the reaction Zn(C2H5)* → Zn* + C2H5* on W(110) by rev-vdW-DF2 -> d(Zn–C) at the transition state for the bond being cleaved 2.23 angstrom, ν‡ (magnitude of the imaginary frequency, fixed slab) 46 cm⁻¹, transition-state net Bader charge of the adsorbate -0.33 e, zero-point energy correction to the forward activation energy -0.05 eV
the reaction MoO2(C2H4)I* → MoO2I* + C2H4* on Mo(110) by harmonic transition-state theory on optB88-vdW//rev-vdW-DF2 (remark: the same calculation in rev-vdW-DF2 missed its lab check on barriers) -> log10 of the rate constant of the forward reaction in s⁻¹ at 200 °C 6.5, log10 of the rate constant of the forward reaction in s⁻¹ at 300 °C 7.7, log10 of the rate constant of the forward reaction in s⁻¹ at 400 °C 8.5
gaseous InFCl, name: chlorofluoroindium by ωB97M-V without VV10//ωB97X-D3(BJ) -> permanent dipole moment 2.96 D
diamond cubic Si, B–vacancy pair (V_Si–B_Si), charge -1, C3v symmetry, local vibrational mode: the only one, 2-fold degenerate by PBEsol at r²SCAN's lattice (remark: the ground state's spin is unsure) -> harmonic vibrational frequency (64-site supercell) 686 cm⁻¹
bare Ru(0001), ordered monolayer of the sulfonic acid C12H26O3S (R-SO3H → RSO3* + ½ H2, R = dodecyl), 3.17 molecules per nm², 1 per cell by r²SCAN+rVV10 on rev-vdW-DF2 geometries (remark: this kind of calculation missed its lab check; such changes were mostly too negative) -> work function shift ΔΦ on coating -2.50 eV
rutile TiO2, Pd interstitial (Pd_i), growth conditions chosen to minimise the dopant's formation energy, Pd chemical potential 0 eV referenced to the element by r²SCAN with HSE06 band edges (remark: a lower state may be missing; not checked against measurements) -> E_f(q = +4, EF = E_VBM) -4.86 eV, E_f(q = +3, EF = E_VBM) -3.07 eV, E_f(q = +2, EF = E_VBM) -1.10 eV, E_f(q = +1, EF = E_VBM) 1.53 eV, E_f(q = 0, EF = E_VBM) 4.15 eV
gaseous AlH3(PH3)⁺, doublet, cation of: trihydrido(phosphine)aluminium by ωB97X-D3(BJ) -> length of the shortest bond between central Al and ligand H 1.549 angstrom, longest Al–H distance from the central atom to a ligand 1.666 angstrom, Al-P internuclear distance 2.418 angstrom, minimum H-Al-H angle 48 °, maximum H–Al–H valence angle 133 °, smallest H–Al–P bond angle 102 °
SiH3N(C(CH3)(NCH(CH3)2))(CH(CH3)2)* → SiH2N(C(CH3)(NCH(CH3)2))(CH(CH3)2)* + H* on the Co/Si-terminated CoSi(100) surface by harmonic transition-state theory on optB88-vdW//rev-vdW-DF2 (remark: the same calculation in rev-vdW-DF2 missed its lab check on barriers; it probably has a faster way to split) -> log10 of the rate constant of the forward reaction in s⁻¹ at 200 °C 8.6, log10 of the rate constant of the forward reaction in s⁻¹ at 300 °C 9.5, log10 of the rate constant of the forward reaction in s⁻¹ at 400 °C 10.1, log10 of the reverse rate coefficient in s⁻¹ per surface site at 300 °C, for unit coverages of the reacting species 7.4, log₁₀ of the surface reaction probability per collision from the gas phase at 300 °C 0.0
Te-doped InAs (F-43m, 2.8×10²⁰ cm⁻³, 1.56% of As sites substituted), periodic impurity array (q = 0), undoped r2SCAN+rVV10 latt. params., w/o SOC by TASK on r²SCAN geometries (remark: not checked against measurements) -> EF − EC (rigid-band approximation, undoped host at the same electron concentration) 1.131 eV, DOS at the Fermi level in the rigid-band approximation (undoped host, same electron density) 1.2e+21 per eV per cm³
amorphous 5:1:3 indium-gallium-zinc oxide, O atom (bonded to 2 In, 1 Ga and 1 Zn; 2.91 Å from the defect) at an O vacancy holding two H (charge +2; as one H on metal and a hydroxyl; the missing O was bonded to 2 In and 1 Zn; nearest metals In at 2.0 Å, In at 2.1 Å, Zn at 2.3 Å, In at 3.2 Å and Zn at 3.3 Å) by DFT-r2SCAN (remark: not checked against measurements; a learned potential made the glass; without the cell's charged background, about 0.2 eV higher per unit of positive charge; with the core hole its sign may differ) -> initial-state O 1s core-level shift (CLS) from the mean O binding energy in the defect-free film 0.15 eV, initial-state O 1s core-level binding energy shift relative to the same atom in the defect-free structure 0.12 eV
the reaction Nb(CH3O)5(g) + 2 SiCl4(g) → NbSi2(s) + 5 CO(g) + 7/2 H2(g) + 8 HCl(g) by RPBE//rev-vdW-DF2 (remark: this method missed its lab check, putting depositions too far uphill) -> reaction energy without zero-point or thermal corrections 13.73 eV, reaction free energy at 200 °C with each gas at 1 bar 3.14 eV, reaction free energy at 300 °C with each gas at 1 bar 1.31 eV, reaction free energy at 400 °C with each gas at 1 bar -0.51 eV
polar o-ZrO2 with 6.25% of the cations replaced by Sc and 1.56% of the O sites left vacant as compensation, (111) thin film, in-plane biaxial strain -1%, one Zr30Sc2O63 quasirandom supercell, homogeneous ferroelectric switching along the Pbcm path in which O²⁻ penetrates the cation planes by DFT-PBEsol (remark: not checked against measurements) -> switching barrier Eb 131.5 meV per formula unit, energy of the switched state referenced to the as-built state, dopants staying on the same sites 4.1 meV per formula unit, spontaneous polarisation along c, taken as half the switched charge 65.4 μC/cm²
Ni vacancy on Si-terminated fluorite NiSi2(311), lowest-energy termination, no surface reconstruction by DFT-PBEsol (remark: the same calculation in r2SCAN missed its lab check on pure metals' adatoms; its lowest form is Si vacancy plus Si on Ni's site; a lower path may exist; a lower form of the defect may exist; may depend on the cell's size; this ideal face wouldn't be stable in equilibrium) -> diffusion barrier Em along [0-11] 1.71 eV, transition-state energy relative to the unreconstructed defect for migration along [0-11] 1.26 eV
gaseous PtMe2(PMe3)2 by ωB97M-V//PBE0-D3(BJ) -> ground-state multiplicity 1
HfSiO4 (space group I41/amd), P on Si's site, charge 0, spin 1/2, about C2 symmetry, nucleus: Hf with 8 O at 2.11 to 2.28 Å, 3.72 Å from the atom with the most spin, mean of 2 alike by PBEsol on HSE06 geometries (remark: this charge is never the stable one; the isotropic part lacks core polarization) -> A_iso(¹⁷⁷Hf) 6.65 MHz, b(¹⁷⁷Hf) in A∥ = a + 2b 0.47 MHz
amorphous 2:1:1 indium-gallium-zinc oxide, O atom (bonded to 2 In, 1 Ga and 1 Zn at 1.84 to 2.47 Å), pristine, quenched model 1 by LAK on r²SCAN geometries (remark: such values missed their lab check; a learned potential made the glass) -> ¹⁷O QCC (C_Q) 3.66 MHz
tetragonal ZrO2:Sn (P42/nmc, Sn at 3.12% of cations), fully relaxed, single Zr31SnO64 SQS by DFT-PBEsol (remark: the same calculation in r2SCAN+rVV10 missed its lab check) -> mean static relative permittivity at constant strain 57.4, smallest eigenvalue of the static εr tensor at zero strain change 29.7, intermediate principal component of the static permittivity tensor (clamped) 70.1, largest principal static relative permittivity ε^S 72.4
dissociation of an isolated BCl3(OH2) molecule into BCl2(OH2) and Cl⁻ upon capture of a free electron by CCSD(T)//ωB97X-D3(BJ) (remark: not checked against measurements) -> 0 K thermochemical threshold energy 1.43 eV
RuAl intermetallic (space group No. 221), germanium on a ruthenium site at an antiphase domain boundary lying on (112), R = 1/2[11-1], after in-plane sliding away from the ideal structure by RPBE on r²SCAN geometries (remark: not checked against measurements; may be too low, as whole planes slid) -> segregation energy at the site closest to the fault plane (negative = bound) -0.794 eV
wurtzite ZnO with Mg on 25% of the cation sites, stress-free, one quasi-random Zn36Mg12O48 cell, single domain by DFT-PBEsol (remark: the same calculation in r2SCAN+rVV10 missed its lab check) -> piezoelectric strain coefficient d33 13.7 pm/V, piezoelectric strain coefficient d31 -6.5 pm/V, piezoelectric strain coefficient d15 -12.2 pm/V, film piezoelectric modulus d33,f under substrate clamping, along c 6.79 pm/V
a single Pt adatom on Cu(100) by transition-state theory on RPBE with r²SCAN+rVV10's prefactor (remark: the same calculation in r2SCAN+rVV10 missed its lab check on barriers; the prefactor is assumed, and may be tenfold off) -> exchange rate per path with a surface atom at 25 °C 2.7 s⁻¹, exchange rate per path with a surface atom at 100 °C 680 s⁻¹, exchange rate per path with a surface atom at 250 °C 380000 s⁻¹, exchange rate per path with a surface atom at 400 °C 1.3e+07 s⁻¹
an isolated pair of neutral Y and Os atoms, lowest electronic state found, head-on collision, by centre-of-mass energy by scalar-relativistic LDA (remark: not checked against measurements) -> distance of closest approach at 300 eV 0.939 angstrom, distance of closest approach at 1000 eV 0.705 angstrom, distance of closest approach at 3000 eV 0.519 angstrom
a 5-atom Ru cluster on bare TiN(111), ending in Ti, unreacted with the surface by r²SCAN+rVV10 (remark: this method missed its lab check; a much lower form may have been missed; a larger cell may hold a lower, longer shape; the program warned about an electronic state; the slab's magnetism may be an artefact; the heaped form may be barely stable, or a saddle) -> energy of the heaped or upright form less the flat-lying form 5.42 eV
BrCN⁺ → CBr⁺ + N (gas phase), parent molecule: cyanogen bromide by ωB97M-V//ωB97X-D3(BJ) (remark: not checked against measurements) -> D(0 K) 5.14 eV
gaseous IrFCl⁻, triplet, anion of: chlorofluoroiridium by ωB97X-D3(BJ) -> Ir-F internuclear distance 1.934 angstrom, Ir-Cl internuclear distance 2.248 angstrom, angle Cl-Ir-F 180 °
O adsorbed on free-standing monolayer 1T-HfS2 by dielectric-dependent range-separated hybrid r²SCAN -> preferred charge state when the Fermi level lies at the middle of the band gap 0.00 e, maximum stable defect charge q_max 2 e, lowest stable charge state -2 e
CH3CH2CH3* -> CH3CH2CH2* + H* on PtSi(011) with Si termination, in the b < a < c setting by harmonic transition-state theory on RPBE//rev-vdW-DF2 (remark: the reactant is unbound in this method, so this means little) -> log10 of the rate constant of the forward reaction in s⁻¹ at 200 °C -2.5, log10 of the rate constant of the forward reaction in s⁻¹ at 300 °C -0.1, log10 of the rate constant of the forward reaction in s⁻¹ at 400 °C 1.6
Ru/o-Hf0.5Zr0.5O2/Ru stack in short circuit ((111)-oriented Pca2_1 film, (0001)-oriented metal), film thickness 6 cation planes, ordered cation arrangement, misfit strain taken up by hcp Ru, sharp interfaces, no domain walls, P measured from cubic fluorite, O-rich upper interface (+1/2 per outermost cation), P toward the upper interface by LDA on r²SCAN+rVV10 geometries (remark: not checked against measurements) -> change in the top electron barrier on going from the stoichiometric to the off-stoichiometric interface 0.37 eV
one absorbed water molecule (undissociated or split into a hydroxyl pair) in an amorphous oxide with cation ratio In:Ga:Zn = 1:1:4, at a site beside a void where it rests at charge 0 as two hydroxyls, with O bonded to Zn at 2.06 Å, Zn at 2.07 Å, Zn at 2.14 Å, and O bonded to Ga at 2.02 Å, Zn at 2.03 Å, Zn at 2.24 Å by DFT-r2SCAN (remark: a learned potential made the glass; not checked against measurements, and a related check on crystals missed; one site in one model) -> energy change on splitting the molecule into two hydroxyl groups -0.52 eV
α-cristobalite SiO2(101) with single silanols (one OH per surface Si) at 4.9 per nm², reaction O-SiMe2(NMe2)* + O3 → O-SiMe2(NMeCH2-OOOH)* (oxidant's insertion; following O-H* + SiMe2(NMe2)2 → O-SiMe2(NMe2)* + HNMe2; the grafted Si is bonded to one O of the surface), in-plane supercell area 1.63 nm² by HSE06-D3(BJ)//r²SCAN+rVV10 (remark: not checked against measurements; a lower path may exist; one determinant describes ozone poorly) -> apparent activation energy (TS relative to the separated reactants) -0.01 eV, reverse barrier 2.11 eV
hydrolytic scission of the Si–N linkage of SiF3-NHSiH3, a molecular model of silicon nitride, facilitated by F⁻ in aqueous medium, microsolvated by 3 extra waters, 1 mol/L etchant, associative route by DLPNO-CCSD(T)/CBS//B3LYP-D4 plus ωB97M-V/SMD solvation (remark: this method missed its lab check) -> relative Gibbs energy of the post-reaction complex (25 °C, separated reactants as zero) -25.1 kJ mol⁻¹
fragmentation of gaseous SiH2(OH) into SiH2 and OH⁻ upon electron capture by r²SCAN-D4//ωB97X-D3(BJ) (remark: not checked against measurements) -> 0 K thermochemical threshold energy 2.86 eV